DFT results

Crystal & Symmetry & Case & Functional & Result \\
\hline
BaPdAuGa$_{2}$ & P4/nmm & 197Au Mössbauer spectroscopy & r2SCAN meta-GGA & quadrupole splitting (Au) 1.15 mm/s; field gradient Vzz (Au) 10.8 ×10²¹ V/m²; field gradient's asymmetry (Au) 0.00 \\
CaAu$_{2}$Ga$_{2}$ & I4/mmm & 197Au Mössbauer spectroscopy & r2SCAN meta-GGA & quadrupole splitting (Au) 0.15 mm/s \\
Ag₂Cl₆IrTl & R3̄ & recoil-free γ-ray resonance absorption by iridium-193 & r²SCAN+rVV10 & quadrupole splitting (Ir) 0.00 mm/s; field gradient Vzz (Ir) 0.021 ×10²¹ V/m²; field gradient's asymmetry (Ir) 0.00 \\
Fe$_{2}$NiAuN & P4/mmm & 197Au Mössbauer spectroscopy & r2SCAN meta-GGA & quadrupole splitting (Au) -0.16 mm/s; field gradient Vzz (Au) -1.39 ×10²¹ V/m²; field gradient's asymmetry (Au) 0.75 \\
CaIrGe$_{3}$ & I4mm & 193Ir Mössbauer spectroscopy & r2SCAN meta-GGA & quadrupole splitting (Ir) -0.29 mm/s; field gradient Vzz (Ir) -1.87 ×10²¹ V/m²; field gradient's asymmetry (Ir) 0.00 \\
Mg$_{6}$AuGa$_{2}$ & Immm & 197Au Mössbauer spectroscopy & r2SCAN meta-GGA & quadrupole splitting (Au) 0.59 mm/s; field gradient Vzz (Au) 5.45 ×10²¹ V/m²; field gradient's asymmetry (Au) 0.30 \\
Ca$_{2}$AgAu$_{2}$ & P4/mbm & 197Au Mössbauer spectroscopy & r2SCAN meta-GGA & quadrupole splitting (Au) 2.02 mm/s; field gradient Vzz (Au) 18.9 ×10²¹ V/m²; field gradient's asymmetry (Au) 0.21 \\
Ca2MnIr2 & Immm & 193Ir Mössbauer spectrum & r2SCAN meta-GGA & quadrupole splitting (Ir) -3.77 mm/s; field gradient Vzz (Ir) -21.8 ×10²¹ V/m² \\
Sr$_{2}$Pd$_{3}$AuSn$_{4}$ & P$\bar{4}$m2 & 197Au Mössbauer spectroscopy & r2SCAN meta-GGA & quadrupole splitting (Au) 0.44 mm/s; field gradient Vzz (Au) 4.19 ×10²¹ V/m²; field gradient's asymmetry (Au) 0.00 \\
BaMg$_{2}$Au$_{2}$Sn$_{2}$ & R$\bar{3}$m & 197Au Mössbauer spectroscopy & r2SCAN meta-GGA & quadrupole splitting (Au) 1.91 mm/s; field gradient Vzz (Au) 18.0 ×10²¹ V/m²; field gradient's asymmetry (Au) 0.00 \\
Sr2AuF6 & Cmce & 197Au Mössbauer spectrum & r2SCAN meta-GGA & quadrupole splitting (Au) 0.23 mm/s; field gradient Vzz (Au) 2.07 ×10²¹ V/m²; field gradient's asymmetry (Au) 0.58 \\
FeIr$_{2}$Ge$_{4}$ & C2/m & 193Ir Mössbauer spectroscopy & r2SCAN meta-GGA & quadrupole splitting (Ir) 2.31 mm/s; field gradient Vzz (Ir) 14.6 ×10²¹ V/m²; field gradient's asymmetry (Ir) 0.38 \\
ZrTaMn$_{2}$Ir$_{2}$Al$_{2}$ & P$\bar{4}$m2 & 193Ir Mössbauer spectroscopy & r2SCAN meta-GGA & quadrupole splitting (Ir) -0.20 mm/s; field gradient Vzz (Ir) -1.31 ×10²¹ V/m²; field gradient's asymmetry (Ir) 0.29 \\
BaIrGe & P2$_{1}$3 & 193Ir Mössbauer spectroscopy & r2SCAN meta-GGA & quadrupole splitting (Ir) 3.99 mm/s; field gradient Vzz (Ir) 25.9 ×10²¹ V/m²; field gradient's asymmetry (Ir) 0.00 \\
Rb$_{2}$IrAgH$_{6}$ & P$\bar{3}$m1 & 193Ir Mössbauer spectroscopy & r2SCAN meta-GGA & quadrupole splitting (Ir) 1.39 mm/s; field gradient Vzz (Ir) 9.04 ×10²¹ V/m²; field gradient's asymmetry (Ir) 0.00 \\
BaRhAuP & P4/nmm & 197Au Mössbauer spectrum & r2SCAN meta-GGA & quadrupole splitting (Au) 4.49 mm/s; field gradient Vzz (Au) 42.3 ×10²¹ V/m²; field gradient's asymmetry (Au) 0.00 \\
BaIrB & Cmce & 193Ir Mössbauer spectroscopy & r2SCAN meta-GGA & quadrupole splitting (Ir) -8.37 mm/s; field gradient Vzz (Ir) -53.8 ×10²¹ V/m²; field gradient's asymmetry (Ir) 0.23 \\
Nb$_{3}$Ir$_{2}$Pd & P4/mmm & 193Ir Mössbauer spectroscopy & r2SCAN meta-GGA & quadrupole splitting (Ir) 0.66 mm/s; field gradient Vzz (Ir) 4.27 ×10²¹ V/m²; field gradient's asymmetry (Ir) 0.00 \\
NaAc$_{4}$AuO$_{8}$ & Cmmm & 197Au Mössbauer spectroscopy & r2SCAN meta-GGA & quadrupole splitting (Au) 2.61 mm/s; field gradient Vzz (Au) 24.6 ×10²¹ V/m²; field gradient's asymmetry (Au) 0.01 \\
SrAlIrO6 & P312 & 193Ir Mössbauer spectrum & r2SCAN meta-GGA & quadrupole splitting (Ir) 1.72 mm/s; field gradient Vzz (Ir) 10.1 ×10²¹ V/m²; field gradient's asymmetry (Ir) 0.80 \\
LaIrSi2 & R-3m & 193Ir Mössbauer spectrum & r2SCAN meta-GGA & quadrupole splitting (Ir) 3.31 mm/s; field gradient Vzz (Ir) 21.5 ×10²¹ V/m²; field gradient's asymmetry (Ir) 0.00 \\
Ti$_{4}$Ru$_{3}$Ir & Pmmm & 193Ir Mössbauer spectroscopy & r2SCAN meta-GGA & quadrupole splitting (Ir) 1.79 mm/s; field gradient Vzz (Ir) 11.6 ×10²¹ V/m²; field gradient's asymmetry (Ir) 0.12 \\
Cu6Au2Al & C2/m & 197Au Mössbauer spectrum & r2SCAN meta-GGA & quadrupole splitting (Au) 0.98 mm/s; field gradient Vzz (Au) 8.53 ×10²¹ V/m²; field gradient's asymmetry (Au) 0.72 \\
Rb$_{2}$AgAuBr$_{6}$ & I4/mmm & 197Au Mössbauer spectroscopy & r²SCAN+rVV10 & quadrupole splitting (Au) -0.30 mm/s; field gradient Vzz (Au) -2.80 ×10²¹ V/m²; field gradient's asymmetry (Au) 0.00 \\
Zr3Ti2Au3 & P63/mcm & 197Au Mössbauer spectrum & r2SCAN meta-GGA & quadrupole splitting (Au) 2.29 mm/s; field gradient Vzz (Au) 20.7 ×10²¹ V/m²; field gradient's asymmetry (Au) 0.51 \\
AuICl2 & Pnma & 197Au Mössbauer spectrum & r²SCAN+rVV10 & quadrupole splitting (Au) -1.98 mm/s; field gradient Vzz (Au) -18.3 ×10²¹ V/m²; field gradient's asymmetry (Au) 0.38 \\
Au$_{2}$SbAs & R$\bar{3}$m & 197Au Mössbauer spectroscopy & r2SCAN meta-GGA & quadrupole splitting (Au) 0.17 mm/s; field gradient Vzz (Au) 1.63 ×10²¹ V/m²; field gradient's asymmetry (Au) 0.09 \\
V$_{5}$Mo$_{4}$Au & P4/mmm & 197Au Mössbauer spectroscopy & r2SCAN meta-GGA & quadrupole splitting (Au) -1.87 mm/s; field gradient Vzz (Au) -17.6 ×10²¹ V/m²; field gradient's asymmetry (Au) 0.00 \\
Rb$_{6}$AuI$_{5}$ & C2/m & 197Au Mössbauer spectroscopy & r²SCAN+rVV10 & quadrupole splitting (Au) 0.02 mm/s; field gradient Vzz (Au) 0.164 ×10²¹ V/m²; field gradient's asymmetry (Au) 0.84 \\
Cs$_{2}$AuICl$_{6}$ & I4/mmm & 197Au Mössbauer spectroscopy & r²SCAN+rVV10 & quadrupole splitting (Au) -3.10 mm/s; field gradient Vzz (Au) -29.3 ×10²¹ V/m²; field gradient's asymmetry (Au) 0.00 \\
SrMgAu$_{2}$Ge$_{2}$ & P$\bar{3}$m1 & 197Au Mössbauer spectroscopy & r2SCAN meta-GGA & quadrupole splitting (Au) 2.44 mm/s; field gradient Vzz (Au) 23.0 ×10²¹ V/m²; field gradient's asymmetry (Au) 0.00 \\
YbNiIr & Imma & 193Ir Mössbauer spectroscopy & r2SCAN meta-GGA & quadrupole splitting (Ir) -3.58 mm/s; field gradient Vzz (Ir) -23.0 ×10²¹ V/m²; field gradient's asymmetry (Ir) 0.24 \\